| crystal | case | functional | remark | result |
|---|---|---|---|---|
| clean (110) surface of RuAl | C atom (bonded to 3 H and N, and to Ru of the surface; one of 2 alike) of intact adsorbed Sn(NMe2)4, surface coverage 1.00 nm⁻² | RPBE ΔSCF on r2SCAN+rVV10 geometries | not checked against measurements; partly dissociated, with a bond stretched by over 18%; at best metastable, as a reacted form is lower | C 1s binding energy shift with respect to C bound to 3 H and one N in gas-phase TDMASn after adding the work function of the adsorbate-free surface -1.10 eV |
| hexagonal gallium(III) nitride | interstitial tungsten (W_i), spin-polarized, total moment 1 μB at charge state +1 and 0 μB at charge state 0 | DD-r2SCAN | the same atoms are lower as another defect | (+/0) defect level above the top of the valence band 3.04 eV; (+/0) defect level below the bottom of the conduction band 0.65 eV |
| reaction AlBr2I(g) + e⁻ → AlBr2⁻(g) + I(g) | - | ωB97M-V//ωB97X-D3(BJ) | not checked against measurements | thermodynamic threshold (T = 0 K) 0.78 eV |
| Si_Al at the Al3Sc(111)/α-quartz SiO2(0001) coincidence interface with O-terminated SiO2 | substitution at the most compressed Al site, coverage one solute per 0.87 nm², 3 and 4 surface cells matched, relative rotation 30°, SiO2 strained 1.7% and 1.7% | r²SCAN | not checked against measurements; an idealized interface, with no sites tried inside the SiO2; the partner has distorted; a lower structure may exist; the solute relaxes over 1 Å off that site | segregation energy relative to a substitutional site in bulk Al3Sc (negative = favorable segregation) -0.60 eV |